Calculated properties

Calculations on Y4AuGaO (Cmcm) with DFT (r2SCAN) yield an Y 4d electron count per atom (filled states) of 1.9, an EF-referenced center of mass of the occupied Y 4d partial DOS of -2.28 eV, an Au 5d electron count per atom (filled states) of 9.5, an EF-referenced center of mass of the occupied Au 5d partial DOS of -5.12 eV, a Ga 4s electron count per atom (filled states) of 1.2 and an EF-referenced center of mass of the occupied Ga 4s partial DOS of -6.35 eV.

With r2SCAN+rVV10 shifted to the HSE06 gap, we obtain for monoclinic DyBr3 (dysprosium tribromide) (C2/m) (remark: 4f levels left out) a direct absorption edge (α = 1 μm⁻¹) of 5.23 eV, a theoretical absorption onset energy minus bandgap of 0.40 eV, a direct absorption edge (α = 10 μm⁻¹) of 5.44 eV, an absorption coefficient at 589 nm from direct transitions of 0.00 per μm and a maximum theoretical PV efficiency for a 0.5-micrometer-thick absorber (direct absorption only) of 0.0 %.

Calculations on triclinic C14H13BrO3 (P-1) with r2SCAN+rVV10 yield a mean atomic volume of 9.8 Å³ per atom.

With DFT (r2SCAN), we obtain for monoclinic NdCuS2 (P2_1/c) a compression modulus of 81 GPa.